clean Pt(111), surface Pt atom (bonded to H and 9 Pt; level with the adsorbate-free surface's top heavy atom; one of 2 alike) beside reacted SiHMe3 (split into C3H9Si (on Pt) and H (on Pt)), coverage 0.94 × 10¹⁴ cm⁻²
functional: r2SCAN+rVV10
remark: other products may be lower
bond length Pt-H: 1.82 Å
shortest bond length Pt-Pt: 2.74 Å
longest bond length Pt-Pt: 2.90 Å